First-principles data

CsScCdCl$_{6}$ (cesium scandium cadmium chloride) (space group P312, trigonal) / DFT-HSE06 (remark: doubtful) / CBM effective mass: 1.33 mₑ